Calculated properties

Within DFT-r2SCAN, Ni2Os (space group No. 71) is found to have a density ρ of 14.52 g/cm^3, an E_hull (compound itself excluded from the hull) of 171 meV/atom, an atomization energy per atom of 5.64 eV atom⁻¹ and a D(EF) of 1.02 per eV per atom.

Within DFT-r2SCAN, Mn3Al4 (space group No. 71) is found to have a density ρ of 4.49 g/cm^3, an E_hull (compound itself excluded from the hull) of 120 meV/atom, an atomization energy per atom of 3.62 eV atom⁻¹ and a D(EF) of 0.53 per eV per atom.